Calculated properties

formula, space group, system, functional, remark, isotropic hyperfine constant a of yttrium-89 [MHz], ⁸⁹Y dipolar hyperfine coupling constant T (A∥ = A_iso + 2T) [MHz]
cubic Y₂O₃, #206, "Al atom occupying an Y lattice site, charge +1, spin 1/2, on the Y site with 6 O at a mean 2.28 Å, about C1 symmetry, nucleus: Y with 6 O at 2.23 to 2.39 Å, 2.23 Å from the atom with the most spin", HSE06, the isotropic part lacks core polarization, 9.08, 0.21